Pd₂Si (P-62m), boron trapped by the silicon vacancy, most stable of the nonequivalent Si vacancy sites, B neighboring 9 Pd by r2SCAN+rVV10 on rescaled r2SCAN geometries (remark: not checked against measurements; includes the vacancy's move to another kind of site) => binding energy of interstitial B to the vacancy (positive if they attract, without zero-point energy) 1.74 eV, binding energy of interstitial B to the vacancy (positive if they attract, with zero-point energy from r2SCAN) 1.77 eV
Al₂Pt (Fm-3m), boron trapped by the platinum vacancy, B coordinated by 8 Al by r2SCAN+rVV10 on rescaled r2SCAN geometries (remark: not checked against measurements; the lowest interstitial has a host atom off its site, which may take a high barrier to reach; in the undisturbed crystal it would dissolve less, bind to vacancies much more strongly and perhaps move faster) => binding energy of interstitial B to the vacancy (positive if they attract, without zero-point energy) 2.57 eV, binding energy of interstitial B to the vacancy (positive if they attract, with zero-point energy from r2SCAN) 2.57 eV
CHf (Fm-3m), boron trapped by the carbon vacancy, B coordinated by 6 Hf by r²SCAN (remark: not checked against measurements) => binding energy of interstitial B to the vacancy (positive if they attract, without zero-point energy) 2.94 eV, binding energy of interstitial B to the vacancy (positive if they attract, with zero-point energy) 2.96 eV
MoN (Pnma), boron trapped by the molybdenum vacancy, B coordinated by 3 N by r2SCAN+rVV10 on rescaled r2SCAN geometries (remark: not checked against measurements) => binding energy of interstitial B to the vacancy (positive if they attract, without zero-point energy) 2.80 eV, binding energy of interstitial B to the vacancy (positive if they attract, with zero-point energy from r2SCAN) 2.79 eV